DFT results

We ran PET-OMat-S (machine-learned potential) on a neutral vacancy on the In sublattice (site 2 of 4) in CaCu₄In₈ in C2/m, monoclinic (supercell size: 26 atoms, reference: pure elements) and found that its defect formation energy is 0.35 eV.
When a neutral Hf vacancy (site 3 of 3) in Hf3TaNb3C7 in Cm (42-atom cell, from the pure elements) is calculated with SevenNet-0 (machine-learned potential), the defect formation energy is 5.56 eV.
When neutral antisite P on the As sublattice (site 1 of 2) in ordered GaP₀.₇₅As₀.₂₅ in R3m, rhombohedral (supercell size: 48 atoms, reference: pure elements) is calculated with r²SCAN, the defect formation energy is -0.20 eV.
We ran TM on a neutral interstitial Li atom in InB₄Sb₅ in Cm, monoclinic (supercell size: 30 atoms, reference: pure elements) (remark: doubtful: it includes the strain energy of another functional's geometry) and found that its defect formation energy is 0.21 eV.
We ran PBEsol on a neutral Mg vacancy (site 4 of 5) in CaMg14Hf in P4/mmm (32-atom cell, from the pure elements) and found that its defect formation energy is 1.43 eV.
When a neutral vacancy on the Ag sublattice in BaAg₂Sn₃ in P6/mmm, hexagonal (supercell size: 36 atoms, reference: pure elements) is calculated with HSE06 (remark: doubtful: it includes the strain energy of another functional's geometry), the defect formation energy is 0.08 eV.
We ran HSE06 on a neutral As vacancy in Ba2GaAsO in P-1 (30-atom cell, from the pure elements) (remark: doubtful: it includes the strain energy of another functional's geometry) and found that its defect formation energy is 3.21 eV.
When a neutral interstitial Li atom in AgCuAsO₄ in I4̄, tetragonal (supercell size: 28 atoms, reference: pure elements) is calculated with r²SCAN, the defect formation energy is -2.79 eV.
We ran HSE06 on a neutral vacancy on the Zr sublattice in Zr₄FeCo in I422, tetragonal (supercell size: 24 atoms, reference: pure elements) (remark: doubtful: it includes the strain energy of another functional's geometry) and found that its defect formation energy is 3.03 eV.
When a neutral Sc interstitial in Y6ScAlN8 in P2/m (32-atom cell, from the pure elements) is calculated with r2SCAN+D3(BJ)-ATM, the defect formation energy is 0.59 eV.
When a neutral vacancy on the S sublattice (site 2 of 9) in Hf₄VS₉Te in P3m1, trigonal (supercell size: 45 atoms, reference: pure elements) is calculated with PET-OMat-S (machine-learned potential) (remark: doubtful: it includes the strain energy of another functional's geometry), the defect formation energy is 3.29 eV.
We ran PBEsol on neutral antisite Sb on the In sublattice in ordered In₀.₂₅Ga₀.₇₅Sb in Pm, monoclinic (supercell size: 32 atoms, reference: pure elements) (remark: doubtful) and found that its defect formation energy is 1.24 eV.
We ran MS-B86bl on neutral antisite Ti on the W sublattice in TiW₂NbSe₈ in P6̄m2, hexagonal (supercell size: 36 atoms, reference: pure elements) (remark: doubtful: it includes the strain energy of another functional's geometry) and found that its defect formation energy is -1.02 eV.
We ran SOGGA on a neutral vacancy on the Zr sublattice (next to 6 S) in Zr₂Pt₃S₅Se₅ in P3m1, trigonal (supercell size: 45 atoms, reference: pure elements) (remark: doubtful: it includes the strain energy of another functional's geometry) and found that its defect formation energy is 8.08 eV.
When a neutral vacancy on the O sublattice (5-fold site) in Ba₂CuZnO₄ in P4/mmm, tetragonal (supercell size: 32 atoms, reference: pure elements) is calculated with r2SCAN+D3(BJ), the defect formation energy is 3.70 eV.
When a neutral interstitial Cu atom in orthorhombic BaPbO₃ (supercell size: 30 atoms, reference: pure elements) is calculated with PBEsol, the defect formation energy is 1.52 eV.
We ran r²SCAN on a neutral interstitial O atom in Sn₂Si₄CGe₅ in R3, rhombohedral (supercell size: 24 atoms, reference: pure elements) and found that its defect formation energy is -3.07 eV.
We ran optB88-vdW on a neutral native Ca interstitial in Ca₂AgGa₃Al₄ in P4̄m2, tetragonal (supercell size: 30 atoms, reference: pure elements) (remark: doubtful: it includes the strain energy of another functional's geometry) and found that its defect formation energy is 2.71 eV.
We ran r2SCAN+rVV10 on neutral antisite Co on the Zn sublattice (site 1 of 4) in Co₂AgZn₉ in P4/mmm, tetragonal (supercell size: 48 atoms, reference: pure elements) and found that its defect formation energy is -0.08 eV.
We ran PBEsol on a neutral vacancy on the Au sublattice in Pt₃Au₂ in P3̄m1, trigonal (35-atom host supercell, Au-rich regime) and found that its defect formation energy is 0.69 eV.
We ran PET-OMat-S (machine-learned potential) on a neutral vacancy on the Ga sublattice in TiNbGaC in P3̄m1, trigonal (supercell size: 32 atoms, reference: pure elements) and found that its defect formation energy is 2.65 eV.
We ran r²SCAN on a neutral Au vacancy in ScAu4 in C2/m (30-atom cell, Sc-rich) and found that its defect formation energy is 0.31 eV.
We ran r2SCAN+D3(BJ) on a neutral vacancy on the Ga sublattice (next to 2 N) in Ga₂NAs in Cm, monoclinic (supercell size: 32 atoms, reference: pure elements) and found that its defect formation energy is 1.59 eV.
We ran r2SCAN+SOC on a neutral native Si interstitial in Y₈SiTe₃Se₃ in R3̄m, rhombohedral (supercell size: 30 atoms, reference: pure elements) (remark: doubtful: it includes the strain energy of another functional's geometry) and found that its defect formation energy is -2.77 eV.